Calculated properties

With r2SCAN on HSE06 geometries, we obtain for Be on Si's site next to Cl on C's site in 4H-SiC [P63mc] (4H polytype, charge 0, spin 1/2, on the hexagonal site of C and the quasi-cubic site of Si, about C1 symmetry) a total spin population on the Be atoms of 0.00 electrons, a total spin population on the C atoms of 0.28 electrons, a total spin population on the Cl atoms of 0.02 electrons and a total spin population on the Si atoms of 0.70 electrons.